{"formula": "GaAl5", "sg": "P-3m1, trigonal", "case": "Pb_{Ga} center, 1 of 4 replaced", "xc": "MS-PBEl", "density of states within about 0.4 eV of the Fermi energy [states/eV per atom]": 0.423}
{"formula": "Ta2WSe4Te2", "sg": "P3m1, trigonal", "case": "S_{Te} center (site 1 of 2), 1 of 8 replaced", "xc": "DFT-LDA", "remark": "doubtful: the cells may differ in a second way, such as a distortion that only some of them made, so their differences needn't come from the stated change", "density of states within about 0.4 eV of the Fermi energy [states/eV per atom]": 0.543}
{"formula": "HfTiSi", "sg": "Pnma, orthorhombic", "case": "V_{Si}⁰ center, supercell size: 24 atoms", "xc": "DFT-LDA", "density of states within about 0.4 eV of the Fermi energy [states/eV per atom]": 1.029}
{"formula": "MnCo2Ge", "sg": "Fm-3m", "case": "As substituting for Co, 12.5% As", "xc": "DFT-LDA", "density of states within about 0.4 eV of the Fermi energy [states/eV per atom]": 0.737, "spin polarisation in the vicinity of the Fermi level [%]": -20.97, "net spin magnetization integrated over the cell [Bohr magnetons]": 19.6, "maximum local spin moment [Bohr magnetons]": 3.008}
{"formula": "AuO", "sg": "C2/c", "case": "neutral Au vacancy (next to 2 O), 32-atom cell", "xc": "r2SCAN meta-GGA", "density of states within about 0.4 eV of the Fermi energy [states/eV per atom]": 0.166}
{"formula": "HfZr2NbN4", "sg": "R-3m, rhombohedral", "case": "C_{N} center (next to 3 Hf and 3 Zr), with 6.25% carbon", "xc": "DFT (PBEsol)", "density of states within about 0.4 eV of the Fermi energy [states/eV per atom]": 0.318}
{"formula": "1T-SiTe2", "sg": "P-3m1", "case": "Pd substituting for Si, 1 in 9", "xc": "rev-vdW-DF2", "density of states within about 0.4 eV of the Fermi energy [states/eV per atom]": 0.432}
{"formula": "Co2AlSi2", "sg": "P-3m1, trigonal", "case": "As_{Al} center, 1 of 6 replaced", "xc": "DFT (PBEsol)", "density of states within about 0.4 eV of the Fermi energy [states/eV per atom]": 0.278}
{"formula": "Ru2CoCu2Al5", "sg": "P4mm, tetragonal", "xc": "r2SCAN+rVV10", "density of states within about 0.4 eV of the Fermi energy [states/eV per atom]": 0.383, "spin polarisation in the vicinity of the Fermi level [%]": 0.93, "maximum local spin moment [Bohr magnetons]": 0.661}
{"formula": "HfIr2Zn", "sg": "Fm-3m, cubic", "case": "Ga_{Zn} center, 1 of 8 replaced", "xc": "vdW-DF3-opt2", "remark": "doubtful", "density of states within about 0.4 eV of the Fermi energy [states/eV per atom]": 0.426}
{"formula": "Au5AgSb", "sg": "P4/mmm", "case": "As substituting for Sb, 1 in 4", "xc": "r2SCAN+SOC", "density of states within about 0.4 eV of the Fermi energy [states/eV per atom]": 0.367}
{"formula": "Sr2HfAlO6", "sg": "Fm-3m", "xc": "HSE06 hybrid DFT", "density of states within about 0.4 eV of the Fermi energy [states/eV per atom]": 0.379}
{"formula": "Ag5Al4", "sg": "I4/mmm, tetragonal", "case": "C_{i}⁰ center, supercell size: 27 atoms", "xc": "r2SCAN+D3(BJ)", "density of states within about 0.4 eV of the Fermi energy [states/eV per atom]": 0.304}
{"formula": "Nb4W2RuCu", "sg": "R-3m", "xc": "HSE06 hybrid DFT", "density of states within about 0.4 eV of the Fermi energy [states/eV per atom]": 0.419}
{"formula": "ZrTaSe2Te2", "sg": "P-3m1", "case": "neutral Te interstitial, 24-atom cell", "xc": "LDA (VWN)", "density of states within about 0.4 eV of the Fermi energy [states/eV per atom]": 0.432}
{"formula": "Ca2PtAuN", "sg": "P4/mmm", "xc": "r2SCAN meta-GGA", "density of states within about 0.4 eV of the Fermi energy [states/eV per atom]": 0.418}